Simulation summary

Task: estimate the transition-state theory on r²SCAN+rVV10 result for the reaction Zr-O + NH3 → Zr-NH2 + H-O of one molecule with one Zr-O bond in ZrSiO4 (amorphous) (at one 2.19 Å bond picked as typical, with the attacked Zr bonded to 7 O, and the leaving O to 1 Si and 2 Zr at angles of 102° and 105° to the bond) (remark: not checked against measurements; a learned potential made the glass; other bonds change too; includes the molecule's move from another atom, where it may react more easily; leaves out any barrier to the bond's final parting; no tunnelling or back reaction).
Answer: log10 of the prefactor in s⁻¹ (including the zero-point term, 25 °C) 15.3, log10 of the prefactor in s⁻¹ (including the zero-point term, 400 °C) 14.0 and log10 of the prefactor in s⁻¹ (including the zero-point term, 900 °C) 13.7